r²SCAN predicts that tetragonal Zr3Ru2Pt (P4/mmm, tetragonal) has a hyperbolic spectral bandwidth Δ(ħω) of 0.00 eV and an average interband ε₂ between 800 and 2500 nm of 37.

r²SCAN gives orthorhombic Sc6Pd5Bi (Immm, orthorhombic) a hyperbolic spectral bandwidth Δ(ħω) of 0.00 eV and an average interband ε₂ between 800 and 2500 nm of 25.

r²SCAN gives tetragonal Pd2TaAl (P4/mmm, tetragonal) a hyperbolic spectral bandwidth Δ(ħω) of 0.00 eV and an average interband ε₂ between 800 and 2500 nm of 27.

r²SCAN+rVV10 gives tetragonal AgSn4Te5 (I4/mmm, tetragonal) a hyperbolic spectral bandwidth Δ(ħω) of 0.00 eV and an average interband ε₂ between 800 and 2500 nm of 23.

r²SCAN gives tetragonal YPt7Bi2P2 (I4/mmm, tetragonal) a hyperbolic spectral bandwidth Δ(ħω) of 0.00 eV and an average interband ε₂ between 800 and 2500 nm of 42.

r²SCAN gives trigonal BaSrAg2Zn2 (P-3m1, trigonal) a hyperbolic spectral bandwidth Δ(ħω) of 0.00 eV and an average interband ε₂ between 800 and 2500 nm of 31.

r²SCAN predicts that orthorhombic TiVW (Imma, orthorhombic) has a hyperbolic spectral bandwidth Δ(ħω) of 0.00 eV and an average interband ε₂ between 800 and 2500 nm of 46.

r²SCAN predicts that tetragonal LaAuZn3 (I4mm, tetragonal) has a hyperbolic spectral bandwidth Δ(ħω) of 0.00 eV and an average interband ε₂ between 800 and 2500 nm of 46.

r²SCAN gives hexagonal Zr4C2BiP (P-6m2, hexagonal) a hyperbolic spectral bandwidth Δ(ħω) of 0.01 eV and an average interband ε₂ between 800 and 2500 nm of 41.

r²SCAN gives orthorhombic SrAu2Ga (Pnma, orthorhombic) a hyperbolic spectral bandwidth Δ(ħω) of 0.00 eV and an average interband ε₂ between 800 and 2500 nm of 42.

r²SCAN predicts that Ba2Pd4Ga3Si (P-4m2) has a hyperbolic spectral bandwidth Δ(ħω) of 0.00 eV and an average interband ε₂ between 800 and 2500 nm of 42.

r²SCAN predicts that La3Au2Ga9 (Immm) has a hyperbolic spectral bandwidth Δ(ħω) of 0.00 eV and an average interband ε₂ between 800 and 2500 nm of 41.

r²SCAN predicts that monoclinic Pt4GaBi5 (C2/m, monoclinic) has a hyperbolic spectral bandwidth Δ(ħω) of 0.00 eV and an average interband ε₂ between 800 and 2500 nm of 43.

r²SCAN gives SrZn2Ga3 (P6/mmm) a hyperbolic spectral bandwidth Δ(ħω) of 0.00 eV and an average interband ε₂ between 800 and 2500 nm of 40.

r²SCAN predicts that orthorhombic CaAuIn4 (Cmcm, orthorhombic) has a hyperbolic spectral bandwidth Δ(ħω) of 0.00 eV and an average interband ε₂ between 800 and 2500 nm of 57.

r²SCAN predicts that rhombohedral Mg6Cu7 (R-3m, rhombohedral) has a hyperbolic spectral bandwidth Δ(ħω) of 0.00 eV and an average interband ε₂ between 800 and 2500 nm of 45.

r²SCAN predicts that monoclinic Mg2AuGa2 (C2/m, monoclinic) has a hyperbolic spectral bandwidth Δ(ħω) of 0.00 eV and an average interband ε₂ between 800 and 2500 nm of 42.

r²SCAN gives ScNi2Ge (P63/mmc) a hyperbolic spectral bandwidth Δ(ħω) of 0.15 eV and an average interband ε₂ between 800 and 2500 nm of 27.

r²SCAN gives rhombohedral Ti6V7 (R-3m, rhombohedral) a hyperbolic spectral bandwidth Δ(ħω) of 0.00 eV and an average interband ε₂ between 800 and 2500 nm of 54.

r²SCAN predicts that trigonal Ca2PtGa6 (P-3m1, trigonal) has a hyperbolic spectral bandwidth Δ(ħω) of 0.00 eV and an average interband ε₂ between 800 and 2500 nm of 52.

r²SCAN predicts that orthorhombic LaCu3Al5 (Cmcm, orthorhombic) has a hyperbolic spectral bandwidth Δ(ħω) of 0.00 eV and an average interband ε₂ between 800 and 2500 nm of 47.

r²SCAN gives Sr2ZrTaO6 (C2/m) a hyperbolic spectral bandwidth Δ(ħω) of 0.00 eV and an average interband ε₂ between 800 and 2500 nm of 0.07.

r²SCAN gives orthorhombic Ca3Pd (Pnma, orthorhombic) a hyperbolic spectral bandwidth Δ(ħω) of 0.00 eV and an average interband ε₂ between 800 and 2500 nm of 33.

r²SCAN predicts that orthorhombic Nb3Mo2Ir (Cmmm, orthorhombic) has a hyperbolic spectral bandwidth Δ(ħω) of 0.00 eV and an average interband ε₂ between 800 and 2500 nm of 57.